DFT results

formula & space group & case & method & remark & result \\
\hline
Ca$_3$Pd$_2$Ag & P4/mmm & point defect Cu$_\text{Ag}$, 1/4 substitution & r2SCAN+SOC & - & average DOS within approximately ±0.4 eV of the Fermi level 0.379 states/eV per atom \\
PbSi$_2$C$_3$ & P3m1 & neutral point defect V$_\text{C}$ (site 3 of 6), 36-atom supercell & vdW-DF-C09 & doubtful: the moment doesn't fit the electron count, so bands are partly filled on this k-mesh & net spin magnetic moment per cell 1.126 μB; largest atomic spin magnetic moment 0.303 μB \\
RbHgBr$_3$(001) surface & C2/m & 20.4 Å thick film & r²SCAN & - & E$_{vac}$ − E$_{CBM}$ 3.89 eV \\
CaCo$_2$As$_2$(100) surface & P4/nmm & 4.0 Å thick film & optPBE-vdW & - & average DOS within approximately ±0.2 eV of the Fermi level 0.931 states/eV per atom; electron spin polarization in an energy window around E$_F$ -31.41 %; largest atomic spin magnetic moment 1.041 μB \\
Mg$_2$Si$_3$O$_8$(110) surface & C2/m & 9.4 Å thick film & r²SCAN & - & calculated band gap 5.02 eV \\
Mn$_2$FePtNi$_4$ & P$\bar{1}$ & - & HSE06 & - & average DOS within approximately ±0.4 eV of the Fermi level 0.308 states/eV per atom; electron spin polarization in an energy window around E$_F$ -30.66 %; largest atomic spin magnetic moment 3.894 μB \\
AuCu$_2$Sn$_4$(10$\bar{1}$1) surface & R$\bar{3}$m & 11.2 Å thick film & r2SCAN+D3(BJ) & - & average DOS within approximately ±0.2 eV of the Fermi level 0.405 states/eV per atom \\
Ti$_6$RhCu(100) surface & I4/mmm & 10.6 Å thick film & LDA & doubtful: it includes the strain energy of another functional's geometry & surface energy γ 2.28 J m⁻² \\
Zr2VPt & P4/mmm & neutral V vacancy, 32-atom cell, from the pure elements & r2SCAN+rVV10 & doubtful: the cells may be in different spin or electronic states, so their differences needn't come from the stated change & defect formation energy -0.42 eV \\
HfTiNi$_8$ & P4/m & - & LDA & - & cell volume per atom 11.2 Å³ per atom \\
SrMg4AgZn2 & R-3m & - & HSE06 & - & average DOS within approximately ±0.4 eV of the Fermi level 0.352 states/eV per atom \\
SrAgCu$_2$Sb$_2$(10$\bar{1}$0) surface & P$\bar{3}$m1 & 3.8 Å thick film & HISS & doubtful & work function Φ 4.50 eV \\
BaSrLi2Bi2Te6 & Pm & - & PBEsol & - & average electron effective mass 0.20 m_e \\
scheelite-type ScVO4 & I41/a & neutral V vacancy, 24-atom cell & r²SCAN & - & net spin magnetic moment per cell 5 μB; largest atomic spin magnetic moment 0.989 μB \\
Mg$_3$RhIn$_3$ & P6$_3$/mmc & point defect Zn$_\text{In}$, 1/12 substitution & WC & doubtful: it includes the strain energy of another functional's geometry & substitutional energy 0.35 eV \\
RbVCl$_6$ & Imm2 & - & PBEsol & - & unit-cell parameter a 6.883 Å; b-axis lattice constant 6.909 Å; c 9.719 Å; mass per unit volume 2.509 g/cm³; mean nearest-neighbor separation 2.403 Å; mean interatomic distance between rubidium and its 12 nearest neighbouring atoms 3.449 Å \\